the reaction Al(CH3)3* + CuI* → Al(CH3)3I* + Cu* on Al/Cu-terminated θ-CuAl2(101) was studied in optB88-vdW//rev-vdW-DF2 (remark: the same calculation in rev-vdW-DF2 missed its lab check; the surface itself rearranges; no saddle was found on the path; further bonds break past the saddle; the top lies below the separated reactants or products), where its maximum energy along the proposed reaction path, relative to the separately adsorbed reactants equals 0.02 eV. the reaction SiI* + H* → HI* + Si* on Mo/Si-terminated tetragonal MoSi2(110) was studied in RPBE//rev-vdW-DF2 (remark: no saddle was found on the path), where its maximum energy along the proposed reaction path, relative to the separately adsorbed reactants equals 1.07 eV. the reaction acac* + HCOOH* → Hacac* + HCOO* on Cu(111) (Hacac: acetylacetone (enol), acac: acetylacetonate) was studied in optB88-vdW//rev-vdW-DF2 (remark: the same calculation in rev-vdW-DF2 missed its lab check; no saddle, as the path falls straight to the products), where its maximum energy along the proposed reaction path, relative to the separately adsorbed reactants equals 0.04 eV. Si2H6* + Br* → SiH3SiH2* + HBr* on ScSi(010) (axes c < a < b) with mixed Sc/Si termination was studied in optB88-vdW//rev-vdW-DF2 (remark: the same calculation in rev-vdW-DF2 missed its lab check; no saddle, and the path may rise further), where its maximum energy along the proposed reaction path, relative to the separately adsorbed reactants equals 3.10 eV. Within rev-vdW-DF2, the reaction HI* + O* → OH* + I* on Al-terminated D023-ZrAl3(110) (remark: this method missed its lab check; no saddle was found on the path) is found to have a maximum energy along the proposed reaction path, relative to the separately adsorbed reactants of 0.11 eV.